DFT results

| Compound | Method | Remark | 0 K thermochemical threshold energy [eV] |
|---|---|---|---|
| the gas-phase ion-pair formation e⁻ + Zr(NHMe)(OMe)3 → Zr(OMe)3⁺ + NHMe⁻ + e⁻ | PBE0-D3(BJ)//ωB97X-D3(BJ) | not checked against measurements | 9.33 |